Calculated properties

| Formula | Symmetry | System | Method | Result |
|---|---|---|---|---|
| orthorhombic Y2GaAl4Si | Amm2 | (001) in-plane biaxial strain of -1.5% | OFR2 | density of states within about 0.2 eV of the Fermi level 0.218 states/eV per atom |
| trigonal NbSi2O6 | P-31m | uniaxial [0001] strain of +1.5%, laterally clamped | r2SCAN meta-GGA | density of states within about 0.2 eV of the Fermi level 0.661 states/eV per atom; energy relative to the unstrained cell 2.459 meV/atom; uniaxial stress, positive in tension 6.061 GPa |